First-principles data

1. SiO2 on 4H-SiC(0001) and (000-1), C atom (bonded to 3 C at 1.50 to 1.51 Å; 0.5 Å from the defect's centre; 1.5 Å into the 4H-SiC from the interface at the C face (000-1) of 4H-SiC) at a Si vacancy (charge +2; 1.4 Å into the 4H-SiC from the interface at the C face (000-1) of 4H-SiC) in a stack: HSE (remark: one small model of the interface; atoms move off their sites) ground-state intrinsic atomic orbital (IAO) charge on the carbon atom 0.19 e